Calculated properties

The sulfur vacancy (V_S) in GeSeS in P21/c was studied in the study of a defect in DD-RSH-CAM (with r²SCAN+rVV10's lattice and size correction), where its DD-RSH-CAM acceptor ionisation energy of the defect, measured from the valence band edge equals 2.79 eV, its min(E_T − E_V, E_C − E_T) for the deepest defect level in DD-RSH-CAM equals 0.72 eV and its anion vacancy donor level below the conduction band minimum (DD-RSH-CAM) equals 2.82 eV.